tetragonal GaHfZr2 in P4/mmm, #123
functional: r2SCAN meta-GGA
closest Hf–Zr contact distance: 3.06 Å
closest Zr–Ga contact distance: 3.06 Å

orthorhombic NbRhTa2 in Ama2, #40
functional: r2SCAN meta-GGA
closest Ta–Nb contact distance: 2.56 Å
minimum Ta–Ta interatomic distance: 2.58 Å
closest Ta–Rh contact distance: 2.86 Å

BaBiPuO6 in P-31c
functional: r2SCAN meta-GGA
closest Pu–O contact distance: 2.01 Å
closest Bi–O contact distance: 2.34 Å
closest Ba–O contact distance: 2.72 Å

cubic AsNi7 in Fm-3m, #225
functional: r2SCAN meta-GGA
closest Ni–As contact distance: 2.49 Å
minimum Ni–Ni interatomic distance: 2.49 Å

hexagonal In3PtSc3Sn2 in P-62m, #189
functional: r2SCAN meta-GGA
closest Pt–In contact distance: 2.77 Å
closest In–Sn contact distance: 2.86 Å
closest Sc–Pt contact distance: 2.87 Å

tetragonal Mg8Ni4Y in I4/mmm, #139
functional: r2SCAN meta-GGA
closest Mg–Ni contact distance: 2.67 Å
closest Y–Mg contact distance: 3.08 Å

trigonal CdF6NaSr in P312, #149
functional: r2SCAN meta-GGA
closest Cd–F contact distance: 2.14 Å
closest Na–F contact distance: 2.26 Å
closest Sr–F contact distance: 2.43 Å

Zr5NbZn4 in P4/mmm
functional: r2SCAN meta-GGA
closest Zr–Zn contact distance: 2.89 Å
closest Zr–Nb contact distance: 2.93 Å

tetragonal Nd2O5S2Zr2 in I4/mmm, #139
functional: r2SCAN meta-GGA
closest Zr–O contact distance: 1.96 Å
closest Nd–O contact distance: 2.56 Å
closest Nd–S contact distance: 2.94 Å

monoclinic Cs3GeSe3 in C2/m, #12
functional: r2SCAN+rVV10
closest Ge–Se contact distance: 2.38 Å
closest Cs–Se contact distance: 3.54 Å

orthorhombic BaPd2Sb in Pmmn, #59
functional: r2SCAN+rVV10
closest Pd–Sb contact distance: 2.69 Å
closest Ba–Pd contact distance: 3.15 Å

orthorhombic CLa3O2 in Immm, #71
functional: r2SCAN meta-GGA
closest La–O contact distance: 2.60 Å
closest La–C contact distance: 2.63 Å